Computed values

Crystal  Space group  System  Theory  Remark  Result
Sc4FeIr  P4/mmm  -  PBEsol+DMFT  -  calculated band gap 0.00 eV
SnGe5  P21/m  +1.5% biaxial strain in the (001) plane  GFN1-xTB (tight binding)  -  V/N 26.0 A^3/atom
CsLiHgF6  P-31c  -  PET-MAD-S 1.6 (machine-learned potential)  -  V/N 18.6 A^3/atom
Ca2Mg2SiGe  Pmc21  -  B3LYP  doubtful  strong-absorption edge at α = 10 × 10⁴ cm⁻¹ 2.193 eV; 589 nm reflectivity 43.58 %; optical constant n at 589 nm 4.869; extinction coefficient k at 589 nm 0.273; optical constant n at 193 nm 1.146; extinction coefficient k at 193 nm 2.139
LaIrPb2  Cmcm  -  hybrid DFT (HSE06)  -  formation enthalpy -0.45 eV per atom
MoP2  P6/mmm  -  MS-PBEl  doubtful  average Fermi velocity 5.786 10⁵ m/s
La2Ni3MnPb4  P-4m2  -  DFT (r2SCAN)  not the ground state  net magnetic moment μ 0.42 μ_B/atom
MnCoNi2  Pmmm  +1.5% biaxial strain in the (001) plane  MACE-MPA-0 (machine-learned potential)  -  strain energy E_s 6.133 meV/atom; direction-averaged in-plane stress σ_ip (positive for tension) 5.645 GPa
ordered Ca3Mo0.5W1.5O9  R3  -  MACE-MPA-0 (machine-learned potential)  -  C44 25.02 GPa; ν_H 0.329; isotropic aggregate V_P 4.836 km s⁻¹; isotropic aggregate V_S 2.441 km s⁻¹; Debye temperature derived from elastic moduli 332.7 K
hafnium(IV) silicate  F-43m  +2.4% uniaxial strain along [110], other dimensions held  GW (G0W0 from PBE)  -  calculated smallest valence-to-conduction band gap at the same k-point 6.983 eV
CaAuHg3  I4mm  -  PET-OMat-S (machine-learned potential)  -  frequency of the lowest Γ-point optical mode (negative values denote imaginary frequencies) 19.87 1/cm
Pb6Cd4Se4TeS5  Pm  -  hybrid DFT (HSE06)  -  V/N 25.9 A^3/atom
Sn3Ge2Si7  P3m1  -  DFT (r2SCAN)  -  V/N 24.0 A^3/atom
MoSn3S6Se2  C2/m  at 3 GPa  DFT (r2SCAN)  -  unit cell dimension a 12.52 Å; cell length b 7.347 Å; lattice constant c 7.190 Å; calculated density 4.927 g/cm³; ⟨d_NN⟩ 2.504 Å; shortest bond length from Sn to its first coordination sphere 2.567 Å
BaTaO3  Pm-3m  -  SevenNet-l3i5 (machine-learned potential)  -  modulus of rigidity (Hill average) 77.75 GPa; E_VRH 204.3 GPa; C11 338.5 GPa; C12 105.2 GPa; C44 58.93 GPa; ν_H 0.314
MgLaZn2In  C2  -  MACE-MPA-0 (machine-learned potential)  -  isotropic aggregate V_S 2.338 km s⁻¹; Debye temperature derived from elastic moduli 272.4 K
MgLaNi2Sb2  P-3m1  -  PET-OMat-S (machine-learned potential)  -  formation enthalpy -0.63 eV per atom
Cu2CdSnSe4  Pmm2  +4.5% shear strain between [001] and [010]  DFT (r2SCAN)  -  DOS near E_F (about ±0.2 eV) 0.065 states/eV per atom; strain energy E_s 4.495 meV/atom; τ 1.299 GPa
ZrCo5  F-43m  -2.4% uniaxial strain along [111]  DFT (r2SCAN)  -  net magnetic moment μ 1.26 μ_B/atom
NbW5Mo  Fmm2  +2.25% biaxial strain in the (001) plane  PET-MAD-S 1.6 (machine-learned potential)  -  V/N 16.6 A^3/atom
AgAlGeS4  I-4  -2% uniaxial strain along [001]  DFT (r2SCAN)  -  V/N 22.6 A^3/atom
CrPt4CoP  P4/mmm  -  hybrid DFT (HSE06)  doubtful  formation enthalpy -0.51 eV per atom
Pb2Nb2O7  C2/m  -  DD-PBE0  -  calculated band gap 4.12 eV
Ag2HgGeTe4  Pmn2_1  -  MACE-MPA-0 (machine-learned potential)  -  frequency of the lowest Γ-point optical mode (negative values denote imaginary frequencies) 23.12 1/cm
Al4BN4P  R3m  -  vdW-DF  -  DOS near E_F (about ±0.2 eV) 0.138 states/eV per atom
Co3NiGe4  C2/m  -  HSE12s  -  DOS near E_F (about ±0.2 eV) 0.237 states/eV per atom
ordered LaTa0.5Nb0.5O4  C2  -  DFT (r2SCAN)  -  electron effective mass 2.84 m_e
Sr2CaBN3  P4/mmm  -  RPA@r2SCAN  -  formation enthalpy -1.07 eV per atom
RuNi3Co2  P3m1  -  rSCAN  -  net magnetic moment μ 1.13 μ_B/atom
NbW7  P4/mmm  at 16 GPa  hybrid DFT (HSE06)  -  DOS near E_F (about ±0.2 eV) 0.318 states/eV per atom
GeSi5  P3m1  +2.4% uniaxial strain along [11-20]  B3LYP  -  calculated band gap 1.24 eV
MnCo4In3  R-3m  +0.5% biaxial strain in the (0001) plane  DFT (PBEsol)  -  unit cell dimension a 4.277 Å; lattice constant c 20.93 Å; calculated density 9.543 g/cm³; ⟨d_NN⟩ 2.546 Å; shortest bond length from Mn to its first coordination sphere 2.550 Å; maximum distance from Mn to its first-shell neighbors 2.614 Å